monoclinic AlNa<sub>3</sub>S<sub>3</sub> [P2<sub>1</sub>/c]
functional: r2SCAN+rVV10
D<sub>calc</sub>: 2.10 g/cm^3
energy relative to the most stable decomposition products: 13 meV atom⁻¹
atomization energy per atom: 3.73 eV per atom

tetragonal Hf<sub>2</sub>N<sub>2</sub>Te [I4/mmm], (001) surface plane
functional: r2SCAN+rVV10
work function: 4.9 eV

LaRhIn2 [Cmcm]
functional: r²SCAN
formation enthalpy: -0.8 eV per atom

ErVO4 [I41/amd]
functional: r²SCAN
average surface energy of the equilibrium crystal shape: 0.83 J m⁻²
relative area of the most exposed facet family in the Wulff construction: 63 %
particle flatness (Wulff model): 1
elongation of the Wulff polyhedron: 1.68
degree of sphericity of the equilibrium crystal habit: 0.85
5 nm particle formation energy: -3.228 eV per atom

HgThV2O8 [I-4m2]
functional: r2SCAN+rVV10
largest principal effective mass of holes: 9.60 mₑ
energy separation to the next band at the valence band maximum: 0.12 eV
minimum interband spacing to the next-higher band over near-edge electron states: 0.43 eV
minimum VB1–VB2 splitting over states near the VBM: 0.03 eV

hexagonal Al<sub>6</sub>SmSrTh [P6mm]
functional: r²SCAN
D<sub>calc</sub>: 4.69 g/cm^3
electronic DOS g(E<sub>F</sub>): 0.337 per eV per atom

SiC: 4H-SiC with 3 O added, structure 51ecd9
functional: r²SCAN
energy change from the start: -0.16 eV

tetragonal AlBaPt [P4/nmm]
functional: r2SCAN+rVV10
average volume per atom: 26 Å³/atom

monoclinic lithium tetrafluoroaluminate [P2<sub>1</sub>/c]
functional: r²SCAN
average volume per atom: 10 Å³/atom

orthorhombic sodium hydroxide [Cmc2<sub>1</sub>]
functional: r2SCAN+rVV10
formation enthalpy: -1.5 eV per atom
experiment: NaOH (rhombic, Cmcm): formation enthalpy -425 kJ/mol (298 K)

cubic trisodium phosphate [I-43m]
functional: r²SCAN
average volume per atom: 12 Å³/atom

hexagonal B<sub>2</sub>Ru<sub>3</sub>Th [P6/mmm]
functional: r2SCAN+rVV10
formation enthalpy: -0.5 eV per atom

monoclinic AuCsCu<sub>2</sub>S<sub>2</sub> [C2/m], H<sub>i</sub>
functional: the study of a defect (r2SCAN+rVV10, against HSE06's band edges)
E<sub>form</sub> (mid-gap Fermi level, growth conditions favoring the defect): 1.63 eV
E<sub>f</sub>(H_i⁺, E<sub>F</sub> = E<sub>VBM</sub>): 1.23 eV

UCo [Pm-3m]
functional: r²SCAN
calculated energy band gap: 0.0 eV

pyrochlore Hg<sub>2</sub>O<sub>7</sub>Ta<sub>2</sub>
functional: r²SCAN
net spin moment: 0.0 μB per atom

GaP–GaAs alloy (20% GaAs) with carbon doping of 10^19.2 cm⁻³, grown at 725 °C (anion share 0, hydrogen pressure 10^−1.5 bar) and post-annealed at 375 °C
functional: VASP (PBEsol with hybrid band edges)
log₁₀ of the hole density in cm⁻³: 18.10
log10 of the solid solubility limit in atoms/cm³: 14.85
chemical potential excess over saturation: 1.27 eV